Calculated properties

With DFT-HSE06, we obtain for the (N(O) + Fᵢ) complex in α-quartz SiO₂ [P3₂21] (total spin moment of 1 μB in the -1 charge state and 0 μB in the -2 charge state) (remark: it has rearranged away from the named sites; the pair isn't bound at some charges; such energies were too low in their lab check) a vertical emission energy if radiative (electron capture at charge -1) of 0.63 eV, a vertical photoionization energy (electron release from charge -2) of 4.68 eV, a vertical emission energy if radiative (hole capture at charge -2) of 3.15 eV and a vertical photoionization energy (hole release from charge -1) of 7.19 eV.
With DFT-r2SCAN, we obtain for a Ga atom (bonded to 3 O and 1 H; to 4 O without the defect; 1.44 Å from the defect) at an O vacancy with one H 2.4 Å away (charge -1; as H on metal; the missing O was bonded to 3 In and 1 Ga; the metals nearest to the vacant site are Ga at 1.4 Å, In at 1.9 Å, In at 2.1 Å, In at 2.5 Å and Ga at 3.4 Å) in amorphous InGaZnO4 (remark: not checked against measurements; a learned potential made the glass; it may ionize in a larger cell; metals trap two of the electrons, and in HSE06 such forms are almost never as stable as charge +1; without the cell's charged background, about 0.2 eV higher per unit of positive charge; with the core hole its sign may differ) an initial-state Ga 1s binding-energy shift (relative to its element's mean in the defect-free film) of 0.31 eV and an initial-state Ga 1s binding-energy shift (relative to the same atom without the defect) of -0.01 eV.
Calculations on the reaction Mo(C6H6)2* → Mo(cyclo[CCHCHCHCHCH])(C6H6)* + H* on Si-terminated tetragonal MoSi2(112) precovered with 1.2 C6H6 per nm² (surface cell area 1.65 nm²) with optB88-vdW//rev-vdW-DF2 (remark: the same calculation in rev-vdW-DF2 missed its lab check on clean surfaces' barriers) yield an energy of the transition state relative to the gas-phase reactant of -0.01 eV.
Calculations on rock-salt BaO with 4 Ca for Ba in 16 formula units (one quasi-random cell, stress-free, space group P1) with r2SCAN+rVV10 (remark: not checked against measurements) yield a share of O in the valence band edge of 0.87, a share of Ba in the valence band edge of 0.13, a share of Ba in the conduction band edge of 0.76, a share of Ca in the conduction band edge of 0.16 and a share of O in the conduction band edge of 0.08.
Calculations on the reaction BCl* → B* + Cl* (decomposition of an adsorbed fragment; the group's Cl moves to a surface Si atom that is two bonds from its site) bridging the two atoms of one dimer (Si and Si) on otherwise clean Si₀.₅Ge₀.₅(001)-(2×1) strained to the Si lattice constant (−2.0%) (2.36 nm² surface cell) with HSE06-D3(BJ)//r2SCAN+rVV10 (remark: r2SCAN+rVV10 missed its lab check on barriers; may be too high, as neighbouring dimers tilt alike at a saddle; one random arrangement of the alloy) yield an activation barrier of 1.15 eV and a reverse barrier of 0.68 eV.
With TASK on r2SCAN+rVV10 geometries, we obtain for (111)-oriented polar orthorhombic HfO₂ (space group Pca2_1) between short-circuited (0001)-oriented ruthenium electrodes (6 cation planes thick, hcp Ru strained to fit the film, abrupt single-domain model, polarization counted from cubic fluorite, with 1/2 O removed and 1/2 F added for each outermost cation at its top interface, polarized away from the top interface) (remark: the same calculation in HSE06 missed its lab check) an electron barrier (interface that the polarization points away from) of 2.35 eV, an electron barrier (interface that the polarization points toward) of 2.86 eV, a hole barrier (interface that the polarization points away from) of 3.48 eV and a hole barrier (interface that the polarization points toward) of 2.96 eV.
With DFT-HSE06, we obtain for a Cd(Al) center in Al₃YN₄ [Cm] (chemically ordered alloy, 2a site, 4 N neighbors, mean bond length 1.96 Å) a distance from the Cd atom to its nearest neighbour, N (charge 0) of 2.21 Å, a displacement of the Cd atom from the lattice site (charge 0) of 0.17 Å, a distance from the Cd atom to its nearest neighbour, N (charge -1) of 2.23 Å and a displacement of the Cd atom from the lattice site (charge -1) of 0.05 Å.
Calculations on the (Al(Ge) + Liᵢ) complex in Ge (ground-state structure at each charge state q) with DFT-HSE06 yield a change in formation energy at a hydrostatic volume change of -1.5% (charge 0) of 61 meV, a change in formation energy at a hydrostatic volume change of +1.5% (charge 0) of -59 meV, a change in formation energy at -2% biaxial strain in the (001) plane in the most favourable orientation (charge 0) of 107 meV, a change in formation energy at +2% biaxial strain in the (001) plane in the most favourable orientation (charge 0) of -102 meV, a change in formation energy at -1% strain under uniaxial stress along [110] in the most favourable orientation (charge 0) of 21 meV and a change in formation energy at +1% strain under uniaxial stress along [110] in the most favourable orientation (charge 0) of -30 meV.
With optB86b-vdW, we obtain for a bilayer of GaSe-type In2SSe (S-In-In-Se from the bottom) in AbbA CaaC stacking (stacking listed bottom to top, anions in uppercase) (remark: not checked against measurements) a valence band maximum relative to the vacuum above of -5.844 eV and a conduction band minimum relative to the vacuum above of -4.693 eV.
Calculations on SiHI₂ on Si-terminated NbSi₂(101̄2) with 9.1 Cl atoms per nm² preadsorbed (surface cell area 1.53 nm²) with optB88-vdW//rev-vdW-DF2 (remark: the same calculation in rev-vdW-DF2 missed its lab check on clean surfaces; the surface itself rearranges; the layer rearranges into a higher form than its reference, and a lower one may exist; an adsorbed state may be short-lived; the layer has a lower arrangement that the search missed; the search may have missed a lower arrangement of the layer; may include a further rebuilding of the surface) yield a change in adsorption energy from the clean surface (positive if weaker) of 0.93 eV.
Calculations on the V_Ni–S complex in AlNi₃ [Pm3̄m] (S adjacent to 8 Ni and 4 Al, including the cost of creating the Ni vacancy, relative to gas-phase S₂ and pure nickel) with PBEsol on rescaled r2SCAN geometries (remark: not checked against measurements; run without spin, though r2SCAN would give the crystal moments) yield a solution energy (without zero-point energy) of -0.77 eV and a solution energy (with zero-point energy from r2SCAN) of -0.76 eV.
Calculations on the gas-phase dissociation SbCl3(PMe3)⁺ (in loosely held pieces) → SbCl2(PMe3)⁺ + Cl with ωB97M-V//ωB97X-D3(BJ) (remark: not checked against measurements) yield a dissociation energy at 0 K of 1.41 eV.